Task: estimate the GAM result for neutral In<sub>Zn</sub> in trigonal AgZnIn (P3m1) (27-atom supercell).
Answer: density of states within about 0.4 eV of the Fermi level 0.347 states/eV per atom

Task: estimate the vdW-DF3-opt1 result for Hf<sub>Ta</sub> in tetragonal TiTaCo<sub>2</sub>Al<sub>4</sub> (P4mm) (sublattice concentration 1/4).
Answer: density of states within about 0.4 eV of the Fermi level 0.737 states/eV per atom

Task: estimate the r²SCAN+D3(BJ)-ATM result for Li<sub>Zn</sub> (site 2 of 2) in monoclinic ordered Hg<sub>0.5</sub>Zn<sub>0.5</sub>Te (P2) (sublattice concentration 1/6).
Answer: substitution energy -0.25 eV

Q: What does HSE06 hybrid DFT give for neutral Al<sub>Nb</sub> in tetragonal Ta<sub>2</sub>NbAl<sub>9</sub> (I4/mmm) (48-atom cell, μ<sub>i</sub> = μ<sub>i</sub>(pure element)) (remark: doubtful: it includes the strain energy of another functional's geometry)?
A: The formation energy is 3.86 eV.